Calculated properties

HISS run on V_O defect in the interface region of a-La2O3 on a-SiO2, 4.1 Å into the amorphous La2O3 from interface 1, at a site bonded to 4 La, Fermi level at the VBM of amorphous La2O3, against O2 molecules (remark: one site in one model; not converged with the cell's size; not checked against measurements) finished: formation energy (charge 0) = 6.31 eV